First-principles data

According to r2SCAN+rVV10, monoclinic Sc2SnSe5 (scandium tin selenide) [C2/c] has a heat of formation of -1.29 eV per atom.

At the r2SCAN+rVV10 level, ScGaHfO5 [P-1] shows a heat of formation of -3.32 eV per atom.

At the r2SCAN+U level, tetragonal calcium difluoride (CaF2) [P4_2/mnm] shows a heat of formation of -4.18 eV per atom. In experiments on CaF2 (fluorite, Fm-3m), the formation enthalpy is -1219.6 kJ/mol (298 K).

According to DFT-r2SCAN, monoclinic Ti2TaC (titanium tantalum carbide) [P2_1/m] has a mass density of 8.24 g/cm³, a formation energy ΔEcp relative to the most competing phases of 84 meV/atom, a cohesive energy of 6.72 eV per atom and a N(EF) of 0.42 per eV per atom.

At the DFT-r2SCAN level, orthorhombic NaSbN2 [Pna2_1] shows a heat of formation of 0.07 eV per atom.

At the DFT-r2SCAN level, AcZr5Ga3 [Pbcm] shows a V/N of 22.5 Å^3/atom.

According to RPA, on the try's structure, BiMo2O7(O3) [P21/m] (remark: too small to rank the orders) has a RPA ferromagnetic stabilization energy of 0.0 meV per magnetic atom.

According to DFT-r2SCAN, monoclinic LiB2H7 [C2] has a V/N of 9.0 Å^3/atom.

According to r2SCAN+rVV10, trigonal NaGaSn7 intermetallic [P3_1] has a K0 of 42 GPa.

At the DFT-r2SCAN level, monoclinic Os2Sb (osmium antimonide) [P2_1/m] (treated as non-magnetic) shows a mass density of 12.97 g/cm³, a cohesive energy of 5.97 eV per atom and a N(EF) of 0.784 per eV per atom.

According to the RPA on formation and cohesion (on r2SCAN's orbitals), monoclinic vanadium dioxide fluoride (VO2F) [Cc] has a compound formation energy from RPA total energies of -2.42 eV per atom.

According to DFT-PBEsol, tetragonal Li4MgTiGa2 intermetallic [P-4m2] has a V/N of 15.9 Å^3/atom.

According to DFT-r2SCAN, trigonal Mg2PdF6 (magnesium palladium fluoride) [P-31m] has a V/N of 11.8 Å^3/atom.

According to r2SCAN+U+rVV10, triclinic Fe3Si4O12 [P-1] has a K0 of 74 GPa.

According to DFT-r2SCAN, MnBeSi [P21/m] has a V/N of 10.7 Å^3/atom.

According to DFT-r2SCAN, tetragonal strontium fluorotitanate (SrTiF6) [P4_2/mcm] has a heat of formation of -3.93 eV per atom.

According to DFT-HSE06, Rb4KBaMg8Ga8(NO)F48·2H2O [P1] has a calculated minimum direct band gap of 3.03 eV and a calculated energy gap including spin-orbit interaction of 3.03 eV.

At the DFT-r2SCAN level, the (-112) surface of HfZr3O8 [P-1] shows a surface energy per unit area of 1.38 J m-2.

At the DFT-r2SCAN level, monoclinic ZnHfO3 (zinc hafnium oxide) [P2_1] shows a mass density of 8.28 g/cm³, a formation energy ΔEcp relative to the most competing phases of 65 meV/atom and a cohesive energy of 6.14 eV per atom.

At the DFT-r2SCAN level, K2TaNb3O11 [P1] shows a mass density of 5.54 g/cm³ and a formation energy ΔEcp relative to the most competing phases of 30 meV/atom.

According to r2SCAN+U, triclinic lithium iron sulfate fluoride (LiFe(SO4)F) [P-1] has a magnetic moment of 0.00 μB/atom.

According to DFT-r2SCAN, MnCoAs [Pnma] has a K0 of 91 GPa.

At the a fit to the RPA's screening (on r2SCAN's bands) level, rock-salt magnesium selenide shows an inverse screening length μ of 1.23 Å⁻¹.

According to r2SCAN+rVV10, orthorhombic silicon monotelluride (SiTe) [Cmc2_1] has a heat of formation of -0.02 eV per atom.